Simulation summary

amorphous In-Ga oxide (In:Ga = 1:5), Ga atom (neighbours O at 1.86, 1.88 and 1.92 Å; H at 1.54 Å; nearest metal Ga at 3.16 Å; 1.54 Å from the defect) at an O vacancy holding one H (charge -1; as H on metal; the missing O was bonded to 1 In and 2 Ga; nearest metals Ga at 1.7 Å, In at 1.9 Å, Ga at 2.1 Å, Ga at 3.1 Å and Ga at 3.6 Å)
functional: HSE06 on r2SCAN geometries
remark: such values missed their lab check; a learned potential made the glass; metals trap two of the electrons, and in HSE06 such forms are almost never as stable as charge +1
NQCC C_Q for Ga-71: -23.6 MHz
electric-field-gradient (EFG) asymmetry η: 0.53

Ti (P63/mmc), Be on Ti's site
functional: optB86b-vdW on r2SCAN geometries
remark: not checked against measurements
dissolution energy of Be, referenced to bulk Be: 0.27 eV

wurtzite Ga0.67Sc0.33N(0001) capacitor with shorted CoAl(110) electrodes, 8 cation planes thick, ordered alloy with zigzag chains of the rarer cation, CsCl-type CoAl strained to fit the film, abrupt single-domain model, at the interface that the polarization points away from
functional: r2SCAN+rVV10
remark: not checked against measurements; the electrode is strained by up to 6.6%
areal density of contacts between scandium in the film and aluminum in the electrode: 7.0 per nm²
minimum Sc(film)–Al(electrode) interatomic distance d_min: 2.72 Å
mean interfacial bond length between film Sc and electrode Al: 3.07 Å
areal density of contacts between gallium in the film and aluminum in the electrode: 4.7 per nm²
minimum Ga(film)–Al(electrode) interatomic distance d_min: 2.76 Å
mean interfacial bond length between film Ga and electrode Al: 2.76 Å

amorphous InGaZnO4 with 6.9 OH per nm², gain peak (mostly the antisymmetric deformation of CH3 bonded to C) in the infrared difference spectrum (after less before, reacting groups only, field normal to the surface, 20 cm-1 line width) of the step O-H* + ZnEt2 → O-ZnEt* + C2H6, 1.2 nm² cell
functional: r2SCAN+rVV10
remark: not checked against measurements; one small patch, and a learned potential made the glass; noisy force constants; the product may have lower forms
IR intensity gain per cell, expressed as a single line of equal peak height: 1.3 km/mol